First-principles data

HSE06 predicts that a (110)-oriented surface of cubic aluminum nitride (AlN) [Fm$\bar{3}$m] (5.7 Å slab) has an E$_{vac}$ − E$_{CBM}$ of 3.46 eV. In the lab, AlN (wurtzite, P63mc) shows an electron affinity of 1.9 eV (298 K).

PBE0@PBE gives tetragonal ordered Ga$_{0.5}$Al$_{0.5}$N(100) [P$\bar{4}$m2] (4.7 Å slab) an E$_{vac}$ − E$_{CBM}$ of 3.29 eV.

vdW-DF2 predicts that A-type La$_{2}$O$_{3}$(0001) (6.2 Å slab) has an E$_{vac}$ − E$_{CBM}$ of 2.15 eV. When La2O3 (P-3m1) is measured, the electron affinity is 1.9 eV.

PBE gives a (001)-oriented surface of monoclinic lutetium tantalum oxide (LuTaO$_{4}$) [P2/c] (5.2 Å slab) an E$_{vac}$ − E$_{CBM}$ of 3.44 eV.

HSE06 predicts that a (010)-oriented surface of sinoite (N$_{2}$OSi$_{2}$) (8.3 Å slab) has an E$_{vac}$ − E$_{CBM}$ of 3.16 eV.

r2SCAN+D3(BJ)-ATM predicts that a two-dimensional (2D) nanosheet of AlHO$_{2}$ has an E$_{vac}$ − E$_{CBM}$ of 0.86 eV.

rev-vdW-DF2 gives a two-dimensional (2D) nanosheet of rhombohedral zinc bismuth telluride (ZnBi$_{2}$Te$_{4}$) [R$\bar{3}$m] (thickness 1 layer) an E$_{vac}$ − E$_{CBM}$ of 4.66 eV.

HSEsol gives monoclinic Cu$_{2}$GeS$_{3}$(010) [Cc] (11.2 Å slab) an E$_{vac}$ − E$_{CBM}$ of 4.31 eV.

LDA predicts that a two-dimensional (2D) nanosheet of monoclinic PtS$_{2}$Se$_{2}$Zr [Pm] (2-layer stack) (remark: doubtful) has an E$_{vac}$ − E$_{CBM}$ of 5.67 eV.

LAK predicts that trigonal Al$_{2}$NP(11$\bar{2}$0) [P3m1] (6.9 Å slab) has an E$_{vac}$ − E$_{CBM}$ of 3.41 eV.

HSE06 gives a two-dimensional (2D) nanosheet of In$_{3}$SSb$_{3}$Se$_{2}$Te$_{6}$ (remark: doubtful) an E$_{vac}$ − E$_{CBM}$ of 4.87 eV.

RPBE predicts that a free-standing 2D crystal of Bi1 Ge1 Sb1 Te4 [Pm] (1L) (remark: doubtful) has an E$_{vac}$ − E$_{CBM}$ of 4.06 eV.